Computed values

* PaCl4, (001) film, about 8 Å thick, with I for the outermost Cl: HISS highest spin magnetic moment among all atomic sites 0.897 μ_B
* MgSc2O (space group R3m): r²SCAN+D3(BJ) formation energy -1.6 eV atom⁻¹
* monoclinic Ba2LaSbO6 (space group C2/m), point defect Ge_{Sb}, 1 in 4: r²SCAN+rVV10 net spin magnetization integrated over the cell 1 μ_B, highest spin magnetic moment among all atomic sites 0.213 μ_B
* MoI3 (space group Pmmn), Te substituting for I (site 2 of 4), 1 in 24: N12 (remark: doubtful: it includes the strain energy of another functional's geometry) substitution energy 0.6 eV
* Cd5SeTe4 (space group I-4m2), As substituting for Te (site 2 of 2), 1 in 12: DFT-HSE06 (remark: doubtful: it includes the strain energy of another functional's geometry) substitution energy 2.0 eV
* monoclinic NaOH, point defect Mg_{Na}, 1 in 8: DFT-HSE06 (remark: doubtful) net spin magnetization integrated over the cell 0.250 μ_B, highest spin magnetic moment among all atomic sites 0.002 μ_B
* monoclinic Na4MgSi2Se6 (space group C2): LAK (remark: doubtful: it includes the strain energy of another functional's geometry) formation energy -1.1 eV atom⁻¹
* orthorhombic ScTe2 (space group Immm): PET-OMAD-S (machine-learned potential) formation energy -1.0 eV atom⁻¹
* orthorhombic CsCuZrSe3 (space group Cmcm), point defect V_{Zr}⁰, 36-atom cell, from the pure elements: DFT-r2SCAN energy of formation 7.0 eV
* cubic TaMoNiAl (space group F-43m), (110) face, 6.5 Å film: DFT-r2SCAN average nearest-neighbor distance ⟨d_NN⟩ 2.600 Å, vertical distance between the film's topmost and bottommost nuclei 4.478 Å, shortest interatomic distance d_min 2.553 Å
* triclinic HgPF6Br (space group P1), sheet, 1 layer: vdW-DF3-opt2 (remark: doubtful: it includes the strain energy of another functional's geometry) formation energy -2.0 eV atom⁻¹
* β-Nb2C (space group P-31m): DFT (LDA) mean density of states in a window of roughly ±0.4 eV centred on E_F 0.494 states/eV per atom
* Sc3Rh2PdGa3 (space group P31m), neutral Ga-on-Rh antisite, 27-atom cell: DFT-PBEsol mean density of states in a window of roughly ±0.4 eV centred on E_F 0.607 states/eV per atom
* tetragonal Au2Sn (space group I4/mmm): SOGGA volume per atom 19 Å3/atom
* trigonal Ti6Ta2Mo (space group P-3), point defect Ti_{Ta}⁰, 27-atom cell, from the pure elements: MS-PBEl (remark: doubtful: it includes the strain energy of another functional's geometry) energy of formation -0.2 eV
* hexagonal ScZrSnC (space group P6_3mc), (11-20) face, 5.0 Å film: DFT-r2SCAN surface energy per unit area 1.9 J/m2